Task: estimate the r²SCAN ΔSCF on r²SCAN+rVV10 geometries result for a surface Ga atom (bonded to H and 3 O; 0.9 Å below the adsorbate-free surface's top heavy atom) beside reacted trisilylamine (split into H8NSi3 (on O) and H (on Ga)) on amorphous InGaZnO4 with 6.9 OH groups/nm² (coverage 0.86 per nm²) (remark: its lab check passed, but had no case like this; one small patch, and a learned potential made the glass; the surface is metastable, as it has a lower form; other products may be lower).
Answer: Ga 2p3/2 CLS relative to the substrate component 0.24 eV, initial-state contribution to the substrate-referenced gallium 2p3/2 binding-energy shift -0.03 eV and Ga 2p3/2 XPS shift due to final-state effects, measured from the substrate's own peak 0.27 eV

Task: estimate the ωB97M-V without VV10//ωB97X-D3(BJ) result for gaseous TaH2Cl2 (name: dichlorodihydridotantalum).
Answer: permanent electric dipole moment 0.99 D

Task: estimate the HSE06 ΔSCF on r²SCAN+rVV10 geometries result for a surface Hf atom (bonded to 6 O, and to O of the adsorbate; 1.5 Å below the adsorbate-free surface's top heavy atom) beside intact adsorbed AlMe2(OiPr) on hydroxylated monoclinic HfO2(-111), with 2.3 terminal OH and 2.3 bridging OH per nm² (coverage 0.76 per nm²) (remark: its lab check passed, but had no case like this; its calibration, in a metal, may not carry over; less sure for a transition metal in a compound).
Answer: Hf 4f7/2 core-electron binding energy (CEBE) from the adsorbate-free substrate's vacuum level on a scale anchored to one measured line 21.46 eV

Q: What does DFT (r2SCAN) give for a Ga atom (bonded to 4 O; 3.96 Å from the defect) (the higher in shift of 2 such) at an O vacancy holding two H (charge 0; as two H on metals; the missing O was bonded to 3 In and 1 Zn; nearest metals In at 2.1 Å, Zn at 2.3 Å, In at 2.5 Å, In at 2.6 Å and Zn at 3.4 Å) in amorphous phase of In-Ga-Zn-O with 1:1:2 cation stoichiometry (remark: not checked against measurements; a learned potential made the glass; includes a lasting rearrangement of the glass; with the core hole its sign may differ)?
A: The initial-state Ga 1s core-level binding energy shift relative to the Ga average in the defect-free film is 0.06 eV and the initial-state ΔBE(Ga 1s) vs. the same atom without the defect is -0.01 eV.

Q: What does r²SCAN+rVV10//rev-vdW-DF2 give for the reaction Rh(EtCp)(CO)2* → Rh(CO)2* + (EtCp)* on Rh(111) (remark: the same calculation in rev-vdW-DF2 missed its lab check; it probably has a faster way to split; DFT didn't follow the whole path; the slab's lower magnetic state isn't used)?
A: The reaction barrier measured from the adsorbed reactant is 0.23 eV and the E_TS − E(gas-phase reactant) is -3.66 eV.

Q: What does r²SCAN+rVV10 give for the reaction SiH2(g) + Cl* → SiH2Cl* (insertion in a surface bond) at a surface Ge atom on Ge(111) surface covered with adsorbed chlorine (1.25 nm² cell) (remark: other bonds change too; the saddle covers only part of the step)?
A: The zero-point vibrational correction to E_a, from the start of the path is 0.00 eV.

Q: What does a collision-limit estimate on CCSD(T)//PBE0-D3(BJ) with Lindemann falloff give for the gas-phase reaction WOI4 → WI4 + O (remark: not checked against measurements)?
A: The log10 of the upper limit to the rate constant in s⁻¹ at 300 °C in 100 Pa of N2 is -32.7.

Task: estimate the RPBE result for bcc Mo Σ3 (112)[1-10] symmetric tilt grain boundary containing Ni solute (one solute atom per 0.73 nm²) (remark: only its sign in r2SCAN was checked against measurements).
Answer: solute-induced change in the work of separation per solute atom in the Rice-Wang model, lowest-energy site on either fracture surface (negative = embrittling) -0.61 eV

Task: estimate the rev-vdW-DF2 result for the reaction Pt(MeCp)(CH3)3* → Pt(cyclo[C(CH2)CHCHCHCH])(CH3)3* + H* on Si-terminated PtSi(011) (axes b < a < c) (remark: this method missed its lab check).
Answer: reaction barrier measured from the adsorbed reactant 0.85 eV and E_TS − E(gas-phase reactant) -0.16 eV

Task: estimate the PBEsol on r²SCAN+rVV10 geometries result for a free-standing (110) film of 8 cation layers cut from tetragonal (P42/nmc) ZrO2 (indexed on a 3.6 × 3.6 × 5.2 Å cell, with 2 H2O taken up on each face per 26 Å² cell) (remark: not checked against measurements; sensitive to the arrangement of H).
Answer: absolute vacuum-level difference between the two surfaces 0.00 eV

Q: What does transition-state theory on HSE06-D3(BJ)//r²SCAN+rVV10 give for the etch step (*O)Si(CH3)3 + HI(g) → (*O)SiI(CH3)2 + CH4(g) (HI replacing CH3) on SiO2(101) (α-cristobalite) with a trimethylsilyl (TMS) coverage of 2.4 nm⁻², bound through O, and an OH coverage of 2.4 nm⁻² (1.63 nm² cell) (remark: r2SCAN+rVV10 missed its lab check on barriers)?
A: The log10 r (r in s⁻¹ per free site) from the gas phase at 1 Torr, 25 °C is -19.3, the log10 r (r in s⁻¹ per free site) from the gas phase at 1 Torr, 250 °C is -10.3, the log10 r (r in s⁻¹ per free site) from the gas phase at 1 Torr, 600 °C is -5.4, the base-10 logarithm of the forward rate constant in s⁻¹ at 25 °C, with the adsorbed state as the initial state is -13.1 and the base-10 logarithm of the forward rate constant in s⁻¹ at 250 °C, with the adsorbed state as the initial state is -2.7.

Task: estimate the LAK on r²SCAN geometries result for an In atom (bonded to 6 O; to 5 O without the defect; 2.73 Å from the defect) at interstitial H (charge -1; as a hydroxyl; nearest metals Zn at 2.5 Å, In at 2.7 Å, Zn at 2.7 Å, In at 3.0 Å and Ga at 3.1 Å) in amorphous In-Ga-Zn oxide (In:Ga:Zn = 2:2:1) (remark: such values missed their lab check, which had only other elements; a learned potential made the glass; metals trap two of the electrons, and in HSE06 such forms are almost never as stable as charge +1; the sign means little, as η is near 1).
Answer: quadrupole coupling constant C_Q of ¹¹⁵In 169 MHz

Task: estimate the transition-state theory on r²SCAN+rVV10 result for MoO2Cl2 adsorbed on a full inhibitor layer of benzenethiol (bound by PhSH + OH* → C6H5S* + H2O; 2.7 per nm²), less one molecule per cell, on amorphous Al2O3 with 7.2 OH/nm² (1.11 nm² cell) (remark: not checked against measurements; one patch of a glass that a learned potential made; the slab has a lower form; with estimated vibrations).
Answer: Arrhenius activation energy of molecular desorption at 400 °C 1.19 eV, log10 of the pre-exponential factor for molecular desorption in s⁻¹ at 400 °C 17.3, decadic logarithm of the molecular desorption rate constant in s⁻¹ at 250 °C 5.8, decadic logarithm of the molecular desorption rate constant in s⁻¹ at 400 °C 8.4 and decadic logarithm of the molecular desorption rate constant in s⁻¹ at 550 °C 10.0

Q: What does ωB97M-V//ωB97X-D3(BJ) give for the reaction RuCl2(CO)2⁺(g) → RuCl2(CO)⁺(g) + CO(g) (remark: not checked against measurements; a ground state's spin is unsure)?
A: The ΔE of dissociation at 0 K is 1.29 eV.

Task: estimate the HISS result for the point defect V_{Ga} in zinc-blende GaAs (net spin 3 μB at charge 0 and 2 μB at charge -1) (remark: the spin is unsure; such barriers missed their lab check, and real ones can be far lower).
Answer: activation barrier for capture of an electron at charge 0, Marcus model 0.86 eV and Marcus barrier for hole capture in charge state -1 0.01 eV

Q: What does r²SCAN-D4//ωB97X-D3(BJ) give for gaseous TiS⁻ (doublet, anion of: titanium monosulfide)?
A: The electronic spin-state splitting E_quartet − E_doublet is 0.21 eV.

Task: estimate the hybrid DFT (HSE06) result for interstitial H near the interface of amorphous SiO2 on amorphous InGaZnO4 (model 2) (5.1 Å into the amorphous InGaZnO4 from interface 2, bonded to 1 O at charge +1, bonded to 1 Ga at charge -1) (remark: one site in one model; one charge is only metastable; this method missed its lab check; includes rebonding).
Answer: ΔQ between the relaxed geometries of charge states +1 and -1 11.9 amu^½ Å

Task: estimate the PBE0-D3(BJ)/SMD//B3LYP-D4 with no outer waters result for the aqueous conversion of [In(HCO3)(OH)(H2O)4]⁺ (octahedral, singlet, ligand bound by 1 O, protonated at O) to [In(HCO3)(OH)(H2O)5]⁺ (pentagonal bipyramidal, singlet, ligand bound by 1 O, protonated at O) (balanced by liquid water; ligand, in any protonation state: carbonate) (remark: not checked against measurements).
Answer: standard ΔG at 25 °C 23.7 kJ mol⁻¹

Task: estimate the HSE06 on r²SCAN geometries result for a Ga atom (bonded to 4 O; 2.78 Å from the defect) at an O vacancy holding one H (charge +1; as H on metal; the missing O was bonded to 2 In, 1 Ga and 1 Zn; nearest metals In at 2.0 Å, In at 2.2 Å, Zn at 2.5 Å, Ga at 2.8 Å and Zn at 3.6 Å) in amorphous phase of In-Ga-Zn-O with 5:1:3 cation stoichiometry (remark: such values missed their lab check; a learned potential made the glass; the structure isn't a minimum in HSE06).
Answer: C_Q(⁷¹Ga) 18.4 MHz

Q: What does r²SCAN+rVV10 give for a surface Ti atom (bonded to H and 8 Si; level with the adsorbate-free surface's top heavy atom) beside reacted Ta(NtBu)(NEt2)3 (split into C12H29N3Ta (on Si and Ti) and C4H10N (on Si and Ti)) on bare (001) surface of C54-TiSi2 (coverage 0.64 per nm²) (remark: the thin slab distorts; the surface is metastable, as it has a lower form; other products may be lower)?
A: The internuclear distance of the titanium-hydrogen bond is 2.15 Å, the min. Ti-Si bond distance is 2.56 Å and the d_max(Ti–Si) is 2.88 Å.

Q: What does DFT (PBEsol) give for a Si adatom on W(110) (remark: the same calculation in r2SCAN+rVV10 missed its lab check on barriers)?
A: The lowest hopping diffusion barrier is 0.809 eV.

Task: estimate the DFT (r2SCAN) result for a Ga atom (with a share of the trapped electrons; neighbours O at 1.85, 1.87 and 1.97 Å; nearest metal Ga at 2.97 Å; 1.62 Å from the defect) at an O vacancy (charge 0; the missing O was bonded to 2 In and 1 Ga; nearest metals Ga at 1.6 Å, In at 2.0 Å, In at 2.2 Å, Ga at 3.0 Å and In at 3.5 Å) in amorphous In-Ga oxide (In:Ga = 3:1) (remark: not checked against measurements; a learned potential made the glass; with the core hole its sign may differ).
Answer: initial-state Ga 1s core-level binding energy shift relative to the Ga average in the defect-free film 0.17 eV and initial-state ΔBE(Ga 1s) vs. the same atom without the defect 0.28 eV

Q: What does scalar-relativistic CCSD(T) give for an isolated neutral N–Mo atom pair (lowest electronic state found, relative to the separate atoms) (remark: not checked against measurements)?
A: The energy relative to the separated atoms at R = 1.3 Å is 0.109 eV, the energy relative to the separated atoms at R = 1.4 Å is -3.048 eV and the energy relative to the separated atoms at R = 1.5 Å is -4.620 eV.

Task: estimate the HISS result for the point defect V_{O} in zincite (ZnO) (net spin 0 μB at charge +2 and 1 μB at charge +1) (remark: one charge is never the lowest (negative U); from an extrapolated curve; such barriers missed their lab check, and real ones can be far lower).
Answer: ΔE_b for electron capture, q = +2 (classical, from potential energy curves along the configuration coordinate) 0.00 eV, activation barrier for capture of an electron at charge +2, Marcus model 0.01 eV and Marcus barrier for hole capture in charge state +1 0.41 eV

Q: What does RPBE//rev-vdW-DF2 give for c-CH2CH2CH2CHCH/Ru(10-15) (remark: the same calculation in rev-vdW-DF2 missed its lab check)?
A: The adsorption energy (negative values indicate binding) is -0.83 eV and the formation energy referenced to gas-phase CH4 and H2 is 4.54 eV.

Task: estimate the r²SCAN on r²SCAN+rVV10 geometries result for a Si atom (in C4H12N2Si; bonded to 2 N, and to 2 Ru and Al of the surface) of reacted SiH2(NMe2)2 (split into C4H12N2Si (on Al and Ru) and 2 × H (on Ru)) on bare RuAl(110) surface (coverage 1.00 per nm²) (remark: other products may be lower).
Answer: Bader atomic charge q(Si) in the electronic ground state 2.00 e, Bader charge of Si with the core hole (hole charge included) 1.19 e and increase in the adsorbate's Bader electron population with the core hole (an overestimate of the charge transfer) 1.51

Q: What does PBE0-D3(BJ) give for gaseous Mn(MeCp)(CO)3?
A: The total dipole moment is 3.77 D, the energy of the highest occupied molecular orbital is -6.80 eV, the calculated HOMO-LUMO energy gap is 6.32 eV, the ZPVE is 368.0 kJ mol⁻¹, the S° at T = 298 K is 459 J/(mol K) and the strongest infrared absorption peak, harmonic wavenumber is 2060 cm⁻¹.

Q: What does harmonic transition-state theory on RPBE//rev-vdW-DF2 give for the reaction MoOCl4* + SiH3* → MoOCl3* + SiH3Cl* on Mo/Si-terminated tetragonal MoSi2(110) (remark: the barrier may be too low, as DFT didn't follow the whole path)?
A: The log10 of the forward rate constant in s⁻¹ at 200 °C, per site at unit coverages is 9.1, the log10 of the forward rate constant in s⁻¹ at 300 °C, per site at unit coverages is 9.7, the log10 of the forward rate constant in s⁻¹ at 400 °C, per site at unit coverages is 10.2 and the log10 of the site-normalized backward rate constant in s⁻¹ at unit coverages, 300 °C is 5.2.

Task: estimate the B2GP-PLYP-D3(BJ)//ωB97X-D3(BJ) result for the unimolecular decomposition of GeHBr2(g) to GeHBr(g) and Br(g) (remark: not checked against measurements).
Answer: energy required to break the bond at T = 0 K 2.04 eV

Q: What does HSE06-D3(BJ) on r²SCAN+rVV10 geometries give for a bilayer of H-WSTe (S-W-Te from the bottom) on MoSe2 sliding from AbA BaB to AbA CbC stacking (sites lettered from the bottom, anions in capitals, strained to a common lattice) (remark: not checked against measurements)?
A: The change in the electrostatic potential step (top vacuum minus bottom vacuum) is -24.3 mV and the switchable 2D polarization (half the absolute change in out-of-plane dipole moment per unit area) is 0.108 pC/m.

Task: estimate the DFT (r2SCAN) result for an O atom (bonded to 1 In, 1 Ga and 1 Zn; to 1 In, 1 Ga and 2 Zn without the defect; 2.54 Å from the defect) at an O vacancy (charge 0; the missing O was bonded to 1 Ga and 3 Zn; nearest metals Zn at 1.5 Å, Zn at 1.6 Å, Zn at 1.9 Å, Ga at 2.6 Å and Zn at 3.1 Å) in amorphous phase of In-Ga-Zn-O with 1:3:6 cation stoichiometry (remark: such values missed their lab check; a learned potential made the glass; includes a lasting rearrangement of the glass).
Answer: ¹⁷O quadrupolar coupling constant C_Q 4.83 MHz and quadrupolar asymmetry 0.88

Q: What does r²SCAN-D4//ωB97X-D3(BJ) give for the gas-phase dissociation TiCl(NH2) → Ti(NH2) + Cl (remark: not checked against measurements)?
A: The energy required to break the bond at T = 0 K is 5.09 eV.